Computed values

r²SCAN+rVV10 gives the reaction O-H* + HfCp(NMe2)3 → O-Hf(C5H5)(NMe2)2* + HNMe2 (HfCp(NMe2)3 = (cyclopentadienyl)tris(dimethylamido)hafnium) on SiOCH model surface of methylated a-SiO2 (2.8 Si-CH3/nm², 1.4 OH/nm²) (surface cell area 1.45 nm²) (remark: one patch of a glass that a learned potential made; the slab may have a lower form) a Bader charge of the reacting O atom at the transition state of -1.55 e, a Bader charge of the reacting H atom at the transition state of 0.60 e, a Bader charge of the reacting Hf atom at the transition state of 2.35 e and a Bader charge of the reacting N atom at the transition state of -1.25 e.